First-principles data

With PBEsol ΔSCF on r²SCAN+rVV10 geometries, we obtain for a C atom (in C9H17N2Zr; bonded to 3 H and N; one of 4 alike) of the adsorbed product of the step O-H* + ZrCp(NMe2)3 → O-Zr(C5H5)(NMe2)2* + HNMe2 on hydroxylated α-Al2O3(0001), with 15.3 bridging OH per nm² (coverage 0.73 per nm²) (remark: not checked against measurements; the product may have lower forms) a C 1s core-level shift relative to C bonded to 3 H and N in gas-phase ZrCp(NMe2)3 of -1.55 eV.

With RPBE ΔSCF on r²SCAN+rVV10 geometries, we obtain for a C atom (in C2H6Al; bonded to 3 H and Al) of reacted AlHMe2 (split into C2H6Al (on Rh) and H (on Rh)) on bare (111)-oriented rhodium surface (coverage = 1.01/nm2) (remark: not checked against measurements; other products may be lower) a core-level C 1s binding-energy shift (relative to C bonded to 3 H and Al in gaseous AlHMe2, after adding the adsorbate-free surface's work function) of -1.32 eV.